Simulation summary

compound  symmetry  system  functional  result
monoclinic Al$_2$ZnCu$_2$  P2/c  magnesium atom occupying a zinc lattice site, site fraction 1/6  r²SCAN  substitutional energy 0.16 eV
orthorhombic mercury(II) sulfide  Pmn2$_1$  (100)-oriented surface, t$_{film}$ = 9.6 Å  r²SCAN  CBM depth below vacuum 5.05 eV
triclinic Pd$_{13}$Si$_2$  P-1  germanium atom occupying a silicon lattice site, site fraction 1/4  r²SCAN  a-axis length 5.019 angstrom; b 6.481 angstrom; cell length c 7.450 angstrom; ⟨d$_{NN}$⟩ (dopant site, 7-fold coordination) 2.498 angstrom; per-atom volume change ΔV/V$_0$ 0.359 %
tetragonal GaCu$_2$LaGe  P4/nmm  (100)-oriented surface, t$_{film}$ = 4.2 Å  HSE  electron work function 3.90 eV